{"compound": "adsorbate-free Si(001)-(2 × 1)", "system": "reaction H2O(g) → OH* + H* (dissociative adsorption) at facing atoms of two dimer rows (bare Si and bare Si), computational cell spanning 2.36 nm^2", "method": "r2SCAN+rVV10", "change in the supercell dipole moment along the outward surface normal from the pre-reaction surface to the TS [e Å]": 0.26, "Hirshfeld atomic charge q of the O reaction center at the transition state [e]": -0.19, "Hirshfeld atomic charge q of the H reaction center at the transition state [e]": 0.05}